{"formula": "Ti4GaB6", "sg": "P-6m2", "xc": "r2SCAN", "heat of formation [eV atom⁻¹]": -1.0}
{"formula": "NiTeSe5", "sg": "P-1", "xc": "r²SCAN+rVV10", "heat of formation [eV atom⁻¹]": 0.0}